Task: estimate the r2SCAN-L result for Zn4NiAu in P4/mmm (on the lattice of Pt4NiAu).
Answer: mean density of states in a window of roughly ±0.2 eV centred on E$_F$ 0.376 states/eV per atom

Q: What does DFT (r2SCAN) give for ScSn in Cmcm?
A: The mean density of states in a window of roughly ±0.2 eV centred on E$_F$ is 0.548 states/eV per atom and the mean Fermi speed is 4.542 10⁵ m/s.

Q: What does DFT (LDA) give for tetragonal W$_2$ZrTa$_3$ in P4/mmm, no. 123 (uniaxial [001] strain of +2%)?
A: The mean density of states in a window of roughly ±0.2 eV centred on E$_F$ is 0.936 states/eV per atom, the strain energy E$_s$ is 4.218 meV/atom and the uniaxial tensile stress (negative in compression) is 4.108 GPa.

Q: What does DFT (r2SCAN) give for rhombohedral ScCdS$_2$ in R-3m, no. 166?
A: The mean density of states in a window of roughly ±0.2 eV centred on E$_F$ is 0.687 states/eV per atom, the mean Fermi speed is 3.010 10⁵ m/s, the unscreened plasma energy averaged over polarisation directions is 3.277 eV, the ω$_p$ (basal plane) is 2.506 eV, the unscreened plasma frequency along c is 4.433 eV and the ρ × λ (directional average) is 16.39 10⁻¹⁶ Ω m².